{"formula": "orthorhombic Au₆SnBi", "sg": "Pmm2", "xc": "r²SCAN", "volume-normalised absorption cross-section of a small spherical particle in water over 400–700 nm [μm²/μm³]": 14, "volume-normalised absorption cross-section of a small spherical particle in water over 700–1350 nm [μm²/μm³]": 3.4}
{"formula": "tetragonal In₅Al", "sg": "P4/mmm", "xc": "r²SCAN", "volume-normalised absorption cross-section of a small spherical particle in water over 400–700 nm [μm²/μm³]": 2.7, "volume-normalised absorption cross-section of a small spherical particle in water over 700–1350 nm [μm²/μm³]": 0.75}
{"formula": "orthorhombic Ra₂Ge", "sg": "Pnma", "xc": "r²SCAN", "volume-normalised absorption cross-section of a small spherical particle in water over 400–700 nm [μm²/μm³]": 16, "volume-normalised absorption cross-section of a small spherical particle in water over 700–1350 nm [μm²/μm³]": 2.9}
{"formula": "monoclinic La₄SnAsTe₂", "sg": "P2/m", "xc": "r2SCAN+rVV10", "volume-normalised absorption cross-section of a small spherical particle in water over 400–700 nm [μm²/μm³]": 13, "volume-normalised absorption cross-section of a small spherical particle in water over 700–1350 nm [μm²/μm³]": 6.3}
{"formula": "orthorhombic CaCu₂In", "sg": "Pnma", "xc": "r²SCAN", "volume-normalised absorption cross-section of a small spherical particle in water over 400–700 nm [μm²/μm³]": 22, "volume-normalised absorption cross-section of a small spherical particle in water over 700–1350 nm [μm²/μm³]": 3.8}
{"formula": "tetragonal Au₄Ga₃", "sg": "I4/mmm", "xc": "r²SCAN", "volume-normalised absorption cross-section of a small spherical particle in water over 400–700 nm [μm²/μm³]": 12, "volume-normalised absorption cross-section of a small spherical particle in water over 700–1350 nm [μm²/μm³]": 2.7}
{"formula": "hexagonal Sc₃NiAl₃Sn₂", "sg": "P6̄2m", "xc": "r²SCAN", "volume-normalised absorption cross-section of a small spherical particle in water over 400–700 nm [μm²/μm³]": 12, "volume-normalised absorption cross-section of a small spherical particle in water over 700–1350 nm [μm²/μm³]": 4.4}
{"formula": "tetragonal HfNi₂B₂", "sg": "I4/mmm", "xc": "r²SCAN", "volume-normalised absorption cross-section of a small spherical particle in water over 400–700 nm [μm²/μm³]": 21, "volume-normalised absorption cross-section of a small spherical particle in water over 700–1350 nm [μm²/μm³]": 3.9}
{"formula": "orthorhombic BaAu₄Si₂", "sg": "Cmmm", "xc": "r²SCAN", "volume-normalised absorption cross-section of a small spherical particle in water over 400–700 nm [μm²/μm³]": 17, "volume-normalised absorption cross-section of a small spherical particle in water over 700–1350 nm [μm²/μm³]": 7.9}
{"formula": "Mg8Sn", "sg": "I4/mmm", "xc": "r²SCAN", "volume-normalised absorption cross-section of a small spherical particle in water over 400–700 nm [μm²/μm³]": 6.4, "volume-normalised absorption cross-section of a small spherical particle in water over 700–1350 nm [μm²/μm³]": 1.8}
{"formula": "orthorhombic LaZn₄", "sg": "Cmcm", "xc": "r²SCAN", "volume-normalised absorption cross-section of a small spherical particle in water over 400–700 nm [μm²/μm³]": 21, "volume-normalised absorption cross-section of a small spherical particle in water over 700–1350 nm [μm²/μm³]": 5.1}
{"formula": "rhombohedral Ti₂CuAl₃", "sg": "R3̄m", "xc": "r²SCAN", "volume-normalised absorption cross-section of a small spherical particle in water over 400–700 nm [μm²/μm³]": 17, "volume-normalised absorption cross-section of a small spherical particle in water over 700–1350 nm [μm²/μm³]": 5.3}